Calculated properties

r2SCAN meta-GGA gives monoclinic HfSi2O6 (space group #15) an electron effective mass in a direction tilted 4 degrees from the c axis of 2.6 m_e, a CB effective mass m_e* at 4° from the a* direction of 11 m_e and an electron effective mass along b of 14 m_e.
r2SCAN meta-GGA predicts that tetragonal ScRh4Sn3 (space group #139) has a DOS(E_F) (with SOC) of 0.52 per eV per atom.